According to r²SCAN, Rb$_{2}$Cr$_{3}$As$_{3}$ (space group #38) has a Cr–As nearest-neighbor distance of 2.50 angstrom and a Rb–As nearest-neighbor distance of 3.38 angstrom.